DFT results

Crystal  Symmetry  Case  Method  Change of the net moment by a vacancy [μB]
TiScN2  Fd-3m  neutral N vacancy  DFT-r2SCAN  0.00
NaMgAl13Te20  P1  neutral Al vacancy  r²SCAN+rVV10  0.99
Sr2YCu3O7  Pmmm  neutral O vacancy  DFT-r2SCAN  0.00
Ni3Gd  P6_3/mmc  neutral Ni vacancy  DFT-r2SCAN  1.11
sulvanite-type NbCu3S4  -  neutral Nb vacancy  r²SCAN+rVV10  1
NaSr15Ir8Ta8O48  P1  neutral O vacancy  DFT-r2SCAN  0.86
Sn4Pt4Hf3Sc  P-43m  neutral Hf vacancy  DFT-r2SCAN  0.00
PdSn2  Fm-3m  neutral Pd vacancy  DFT-r2SCAN  0.00
Pd10Ni8Ti4ScLu  P4/mmm  neutral Ti vacancy  DFT-r2SCAN  1.55
RhPdIn2  Fm-3m  neutral Pd vacancy  DFT-r2SCAN  0.00
pyrochlore Ru2Pb2O7  -  neutral O vacancy  DFT-r2SCAN  0.00
TlHg5K9Te5  P4_2/m  neutral Te vacancy  r²SCAN+rVV10  0.00
ZnH2O  P2_1  neutral Zn vacancy  r²SCAN+rVV10  0.00
AgBa2Sb  Fm-3m  neutral Ag vacancy  r²SCAN+rVV10  0.88
GeSi7C8  R3m  neutral C vacancy  DFT-r2SCAN  1.06
PdBaS2  I4_1/amd  neutral S vacancy  r²SCAN+rVV10  0.00
YLu3N4  P6_3/mmc  neutral N vacancy  DFT-r2SCAN  0.00
Sb8O9  R3m  neutral Sb vacancy  r²SCAN+rVV10  1
Sc10Mg3N12  R3  neutral N vacancy  DFT-r2SCAN  3
Sr2LiSbTe  P6_3/mmc  neutral Te vacancy  r²SCAN+rVV10  0.00
Ca8As2S5  P2_1/c  neutral S vacancy  DFT-r2SCAN  0.00
CuRhVO6  P-421m  neutral O vacancy  DFT-r2SCAN  0.47
SnPbTe2  Pmc2_1  neutral Sn vacancy  r²SCAN+rVV10  0.00
IrBaTe3  Pnma  neutral Ba vacancy  DFT-r2SCAN  0.00
V4Ag2SrO12  P4/nbm  neutral Sr vacancy  DFT-r2SCAN  0.00
Be2NaBO4  I-42m  neutral O vacancy  DFT-r2SCAN  0.00
LiSc5Hf2As8O32  I-42m  neutral O vacancy  DFT-r2SCAN  0.00
Th3AsN3  P42/mnm  neutral N vacancy  DFT-r2SCAN  1
Ti3Cu2La2SrBa2O15  Pma2  neutral O vacancy  r²SCAN+U  0.18
CoRb2Te3O12  R-3m  neutral O vacancy  r²SCAN+U  0.00
GaLuO3  P6_3cm  neutral O vacancy  DFT-r2SCAN  0.00
BiOS  I4/mmm  neutral Bi vacancy  r²SCAN+rVV10  0.00